Computed values

According to MACE-MPA-0 (machine-learned potential), cubic Ba₂AgAs [#225] has a minimum optical phonon frequency ω_min at the Γ point (imaginary modes negative) of 64.13 cm⁻¹.